First-principles data

At the optPBE-vdW level, a neutral Mn vacancy in Mn2PtNi5 (space group Pbam) (32-atom cell, from the pure elements) (remark: doubtful: it includes the strain energy of another functional's geometry) shows a formation energy of 1.6 eV.
At the GGA-PBEsol level, neutral In on the Ga site (In_Ga) (site 2 of 2) in InGa2P3 (space group Pmn2_1) (24-atom supercell, referenced to the pure elements) shows a formation energy of 0.5 eV.
According to SevenNet-l3i5 (machine-learned potential), a neutral Pt vacancy (site 5 of 5) in TaNbPt14 (space group P4/mmm) (32-atom cell, from the pure elements) has a formation energy of 1.1 eV.
According to PET-OMAD-S (machine-learned potential), neutral Zr on the Te site (Zr_Te) (site 4 of 7) in HfZr3STe7 (space group P3m1) (48-atom supercell, referenced to the pure elements) (remark: doubtful: it includes the strain energy of another functional's geometry) has a formation energy of 3.0 eV.
According to r²SCAN+D3(BJ), neutral S on the Sn site (S_Sn) (site 1 of 2) in Sn2WMoS8 (space group P3m1) (36-atom supercell, referenced to the pure elements) has a formation energy of 1.8 eV.
At the optPBE-vdW level, neutral F in an interstitial position (F_i) in LiBaP (space group P6_3/mmc) (24-atom supercell, referenced to the pure elements) shows a formation energy of -4.0 eV.
At the r2SCAN meta-GGA level, a neutral Co-on-Ni antisite in Ir2RhCo4Ni (space group P4/mmm) (32-atom cell, from the pure elements) shows a formation energy of 0.1 eV.
At the r²SCAN+rVV10 level, the neutral Ca vacancy (V_Ca) in CaAgF3 (space group R3c) (30-atom supercell, referenced to the pure elements) (remark: doubtful: it includes the strain energy of another functional's geometry) shows a formation energy of 10.3 eV.
At the r²SCAN-L level, neutral interstitial Sr (Sr_i) in SrInBi2 (space group P4/mmm) (32-atom supercell, referenced to the pure elements) (remark: doubtful: it includes the strain energy of another functional's geometry) shows a formation energy of -0.5 eV.
At the GGA-PBEsol level, the neutral Ir vacancy (V_Ir) (next to 10 Ir and 2 Nb) in NbIr8 (space group I4/mmm) (27-atom simulation cell, Nb-rich chemical potentials) shows a formation energy of 2.2 eV.
According to r2SCAN meta-GGA, a neutral N vacancy (next to 2 Ta) in La2TaN3O (space group Immm) (35-atom cell, from the pure elements) has a formation energy of 2.6 eV.
At the HSE06 hybrid DFT level, a neutral Zn-on-La antisite in LaZn2Al2 (space group I4/mmm) (25-atom cell, from the pure elements) (remark: doubtful: it includes the strain energy of another functional's geometry) shows a formation energy of 4.1 eV.
According to r2SCAN meta-GGA, the neutral N vacancy (V_N) (5-fold site) in ScZr6N8 (space group Fm-3m) (30-atom supercell, referenced to the pure elements) has a formation energy of 3.7 eV.
At the PET-OMAD-S (machine-learned potential) level, the neutral Ge vacancy (V_Ge) (site 3 of 3) in IrGe2 (space group C2/m) (36-atom simulation cell, Ge-rich chemical potentials) shows a formation energy of 1.8 eV.
At the GGA-PBEsol level, a neutral Sc-on-Pd antisite (12-fold site) in ScPd5S (space group P4/mmm) (28-atom cell, from the pure elements) shows a formation energy of 0.4 eV.
At the SevenNet-l3i5 (machine-learned potential) level, neutral As on the Sb site (As_Sb) (site 1 of 2) in ordered InAs0.25Sb0.75 (space group I-42m) (32-atom supercell, referenced to the pure elements) shows a formation energy of -0.1 eV.
At the r²SCAN+D3(BJ) level, neutral interstitial Li (Li_i) in LiVO2 (space group I4_1/amd) (32-atom supercell, referenced to the pure elements) (remark: doubtful: it includes the strain energy of another functional's geometry) shows a formation energy of 0.9 eV.
At the PET-OMat-S (machine-learned potential) level, the neutral As vacancy (V_As) (site 3 of 3) in In5Ga2P4As3 (space group Cm) (42-atom supercell, referenced to the pure elements) shows a formation energy of 1.8 eV.
At the r2SCAN meta-GGA level, a neutral O vacancy (4-fold site) in Sr2ZrTiO6 (space group I4/m) (30-atom cell, from the pure elements) shows a formation energy of 6.8 eV.
According to MACE-MPA-0 (machine-learned potential), the neutral W vacancy (V_W) in NbWMoCo5 (space group Amm2) (32-atom supercell, referenced to the pure elements) has a formation energy of 2.7 eV.
At the GGA-PBEsol level, neutral Ni on the Cu site (Ni_Cu) in Ni3CuAl2 (space group P4/mmm) (24-atom supercell, referenced to the pure elements) shows a formation energy of 0.1 eV.
At the r2SCAN meta-GGA level, neutral Au on the Cd site (Au_Cd) in RbAuCdS2 (space group Pcca) (40-atom supercell, referenced to the pure elements) shows a formation energy of 2.1 eV.
According to PET-OMat-S (machine-learned potential), the neutral Si vacancy (V_Si) (site 4 of 5) in Pt2Ni6Ge3Si5 (space group Pm) (32-atom supercell, referenced to the pure elements) has a formation energy of 1.8 eV.
At the HSE06 hybrid DFT level, a neutral Al vacancy (5-fold site) in La2Zn4GaAl3 (space group P-4m2) (30-atom cell, from the pure elements) (remark: doubtful: it includes the strain energy of another functional's geometry) shows a formation energy of 1.6 eV.